First-principles data

At the r2SCAN+rVV10 level, Pnna SnWO4(010) on R-3c RhF3(01-12) shows an interface dipole of -3.28 eV. According to r2SCAN+rVV10, I4mm BaSrTi2O6(100) [perovskite (110)] on F-43m GaN(110) has an interface dipole of -0.90 eV. According to r2SCAN+rVV10, a Ni$_{2}$B (110)/Ge (111) junction has an interface dipole of 0.62 eV. According to r2SCAN+rVV10, Pm-3m RbCaF3(110) on Pn-3m Cu2O(110) has an interface dipole of 0.15 eV. At the r2SCAN+rVV10 level, a rhombohedral InSe (0001)/BAs (111)B junction shows an interface dipole of -0.21 eV. At the r2SCAN+rVV10 level, an InAs (100)/AlInAs$_{2}$ (001) [zincblende (100)] junction, lattice match 4 shows an interface dipole of -0.32 eV. At the r2SCAN+rVV10 level, a B$_{13}$C$_{2}$ (0001)/AlAs (110) junction shows an interface dipole of 0.14 eV. According to r2SCAN+rVV10, P-3m1 Zr5Te6(11-20) on I-42d SiO2(110) has an interface dipole of -0.94 eV. According to r2SCAN+rVV10, PbI2 on Bi2Te2Se has an interface dipole of -0.059 eV.